Calculated properties

compound	case	functional	remark	result
a-Si2N2O (NH2: 1.7 nm⁻², OH: 3.4 nm⁻², NH: 3.4 nm⁻²)	reaction SiCl4 → SiCl3* + Cl*, in-plane cell area 1.18 nm²	rev-vdW-DF2//r2SCAN+rVV10	not checked against measurements; its edge-sharing tetrahedra may be unusually reactive; one patch of a glass that a learned potential made; the slab has a lower form	reaction energy (from the separated reactants to the adsorbed products) -1.20 eV
reaction Ti(Cp)* → Ti* + (Cp)* on Si-terminated TiSi(210) (axes b < c < a)	-	rev-vdW-DF2	this method puts whole depositions too far uphill	reaction energy (each species adsorbed separately) 1.51 eV
the reaction SiHCH3* → SiCH3* + H* on Ni/Si-terminated NiSi(111)	-	rev-vdW-DF2	not checked against measurements	reaction energy (each species adsorbed separately) -0.91 eV
splitting of chemisorbed SiBrI into adsorbed SiI and a bromine adatom on Si-terminated C54-type TiSi2(111)	-	rev-vdW-DF2	not checked against measurements	reaction energy (each species adsorbed separately) -0.03 eV
a-WO3 surface (4.1 OH nm⁻²) representing the native oxide of tungsten	reaction O-H* + MoF6 → O-MoF5* + HF, in-plane cell area 1.46 nm²	r2SCAN+rVV10	not checked against measurements; one patch of a glass that a learned potential made	reaction energy (from the separated reactants to the separated products) -0.31 eV
elementary step MoO(NH2)Cl2* → MoO(NH)Cl2* + H* on β-Mo2N(001) (Mo/N termination)	-	rev-vdW-DF2	this method puts whole depositions too far uphill	reaction energy (each species adsorbed separately) 0.15 eV
a-Al2O3 (7.2 OH/nm²)	reaction PH3 → PH2* + H* (with the H going to the surface's O), in-plane cell area 1.11 nm²	optB88-vdW//r2SCAN+rVV10	not checked against measurements; one patch of a glass that a learned potential made; other bonds change too; the slab has a lower form	reaction energy (from the separated reactants to the adsorbed products) 0.09 eV
bare Cu(111)	reaction HfCp2Cl2 → C10H9Cl2Hf* + H* (by C-H scission; HfCp2Cl2 = dichlorobis(cyclopentadienyl)hafnium), 0.88 nm² cell	rev-vdW-DF2//r2SCAN+rVV10	not checked against measurements	reaction energy (from the separated reactants to the adsorbed products) -0.19 eV
reaction MoF5* + Si* → MoF4* + SiF* on Si-terminated hexagonal MoSi2(10-11)	-	rev-vdW-DF2	this method puts whole depositions too far uphill; the surface itself rearranges	reaction energy (each species adsorbed separately) -0.69 eV
the reaction Ru(Me-amd)2* + O* → Ru(CH3NC(CH2)NCH3)(Me-amd)* + OH* on Ru(10-11)	Me-amd: N,N'-dimethylacetamidinate	RPBE//rev-vdW-DF2	this method puts whole depositions too far uphill	reaction energy (each species adsorbed separately) 0.27 eV
AlN(10-10) with full NH2 coverage of the surface Al sites and full H coverage of the surface N sites (one per site)	reaction N-H* + N-AlEt2* → (N)2AlEt* + C2H6 (later ligand exchange; following N-H* + AlEt3 → N-AlEt2* + C2H6; the grafted Al is bonded to one N and one NH2 of the surface), in-plane supercell area 0.93 nm²	r2SCAN+rVV10	not checked against measurements	reaction energy (to the separated products) 0.75 eV; reaction energy (to the separated products, at the best site found) 0.18 eV; reaction energy (to the adsorbed products, before desorption) 0.50 eV; desorption energy of the gaseous product 0.25 eV
H-transfer step from adsorbed CH2CN to the Mo(110) surface, CH2CN* → CHCN* + H*	-	RPBE//rev-vdW-DF2	not checked against measurements	reaction energy (each species adsorbed separately) -0.18 eV
reaction Rh(cod)(Cp)* + O* → Rh(cyclo[CCHCHCHCH])(cod)* + OH* on Rh(211)	cod: 1,5-cyclooctadiene	rev-vdW-DF2	this method puts whole depositions too far uphill	reaction energy (each species adsorbed separately) -1.25 eV
dissociation of adsorbed CH2CHCH into adsorbed CHCHCH and H on the Al/Co-terminated CoAl(110) surface	-	rev-vdW-DF2	not checked against measurements	reaction energy (each species adsorbed separately) -0.19 eV
fluorinated monoclinic HfO2(-111) surface at a F coverage of 18.3 nm⁻²	ligand transfer F* + AlCl3 → Cl* + AlFCl2, which hands Cl to a top Hf atom (originally bonded to 5 F and 3 O), 1.31 nm² slab cell	rev-vdW-DF2//r2SCAN+rVV10	not checked against measurements; other bonds change too; the starting site has a lower form; the surface is metastable, as it has a lower form	reaction energy (from the separated reactants to the separated products) 0.18 eV
H-elimination step cyclo[CCH2CH2CHCCHCH2CH]* → cyclo[CCCH2CH2CCHCH2CH]* + H* on an Ir(111) slab	-	r2SCAN+rVV10//rev-vdW-DF2	not checked against measurements	reaction energy (each species adsorbed separately) -0.42 eV
reaction Co(EtCp)* + H* → Co* + EtCpH* on Co(0001)	EtCpH: 1-ethylcyclopentadiene	optB88-vdW//rev-vdW-DF2	this method puts whole depositions too far uphill	reaction energy (each species adsorbed separately) 0.90 eV
bare (110) face of tungsten	reaction HfCp(NMe2)3 → C11H22HfN3* + H* (by C-H scission; HfCp(NMe2)3 = (cyclopentadienyl)tris(dimethylamido)hafnium) at a full inhibitor layer of acetylacetone (enol) (bound by Hacac → C5H7O2* + ½ H2; 2.7 per nm²), in-plane cell area 1.48 nm²	optB88-vdW//r2SCAN+rVV10	not checked against measurements; a product has no bond to the surface, and might desorb	reaction energy (from the separated reactants to the adsorbed products) 0.30 eV
amorphous SiO2 with 4.1 OH per nm²	reaction [C4H12NSi]* + Ru(PhEt)(Et-chd) → [C4H12NSi]Ru(PhEt)* + Et-chd (Ru(PhEt)(Et-chd) = (1-ethyl-1,4-cyclohexadiene)(ethylbenzene)ruthenium) at a full inhibitor layer of bis(dimethylamino)dimethylsilane (bound by SiMe2(NMe2)2 + H* → SiC4H12N* + C2H7N; 2.1 per nm²), 1.45 nm² cell	rev-vdW-DF2//r2SCAN+rVV10	not checked against measurements; one patch of a glass that a learned potential made; the separated products may be too high; the slab has a lower form	reaction energy (from the separated reactants to the separated products) 2.17 eV
SiH3I_ads → SiH3_ads + I_ads on silicon-terminated Mo3Si(110)	-	RPBE//rev-vdW-DF2	not checked against measurements	reaction energy (each species adsorbed separately) -0.10 eV
the reaction Ti(N(CH3)2)* → Ti* + N(CH3)2* on Si/Ti-terminated Ti5Si3(0001)	-	RPBE//rev-vdW-DF2	this method puts whole depositions too far uphill; the program warned about an electronic state; its magnetic state may differ from rev-vdW-DF2's	reaction energy (each species adsorbed separately) 0.11 eV
reaction Rh(cyclo[CCHCHCHCH])(C2H4)2* → Rh(C2H4)2* + cyclo[CCHCHCHCH]* on Si-terminated MnP-type RhSi(011) (axes b < a < c)	-	RPBE//rev-vdW-DF2	this method puts whole depositions too far uphill	reaction energy (each species adsorbed separately) -0.58 eV
NH3* + Cl* → NH2* + HCl* on Si-terminated CoSi2(111)	-	r2SCAN+rVV10//rev-vdW-DF2	not checked against measurements	reaction energy (each species adsorbed separately) 0.90 eV
hydroxylated monoclinic ZrO2(-111), with 4.5 bridging OH per nm²	reaction [C4H8O]H* + Ru(EtCp)2 → [C4H8O]Ru(EtCp)* + EtCpH (Ru(EtCp)2 = bis(ethylcyclopentadienyl)ruthenium) at a full inhibitor layer of butanal (bound by butanal + H* → C4H9O*; 3.0 per nm²), 1.33 nm² cell	rev-vdW-DF2//r2SCAN+rVV10	not checked against measurements; the separated products may be too high	reaction energy (from the separated reactants to the separated products) 1.53 eV
elementary step CH2C* → CH2* + C* on Al3Sc(111) with mixed Al/Sc termination	-	optB88-vdW//rev-vdW-DF2	not checked against measurements; an adsorbed atom has sunk below the surface	reaction energy (each species adsorbed separately) -0.63 eV
pristine TiN(100)	reaction RuO4 → RuO3* + O* at a full inhibitor layer of 1,3-dimethylimidazol-2-ylidene (bound by IMe → C5H7N2* + ½ H2; 3.4 per nm²), less one molecule per cell,, in-plane cell area 1.78 nm²	r2SCAN+rVV10	not checked against measurements; its electronic state is in doubt; other bonds change too	reaction energy (from the separated reactants to the adsorbed products) -8.97 eV
reaction Ni(EtCp)2* + H* → Ni(EtCp)* + EtCpH* on Al/Ni-terminated NiAl(110)	EtCpH: 1-ethylcyclopentadiene	optB88-vdW//rev-vdW-DF2	this method puts whole depositions too far uphill	reaction energy (each species adsorbed separately) -1.49 eV
the reaction SiI2* → SiI* + I* on Ni-terminated δ-Ni2Si(100) (axes b < a < c)	-	RPBE//rev-vdW-DF2	not checked against measurements; a bond is so stretched that an adsorbate may be little more than its pieces	reaction energy (each species adsorbed separately) -0.43 eV
surface reaction AlH_ad → Al_ad + H_ad on the Al termination of Al3Ti(110)	-	r2SCAN+rVV10//rev-vdW-DF2	this method puts whole depositions too far uphill	reaction energy (each species adsorbed separately) 0.06 eV
bare (111) face of platinum	reaction [C2H4O]H* + MoO2Cl2 → [C2H4O]MoO2Cl* + HCl at a full inhibitor layer of ethanol (bound by EtOH → C2H5O* + ½ H2; 4.2 per nm²), in-plane cell area 1.67 nm²	rev-vdW-DF2//r2SCAN+rVV10	not checked against measurements; the reference layer relaxed to a lower form; the separated products may be too high	reaction energy (from the separated reactants to the separated products) -0.04 eV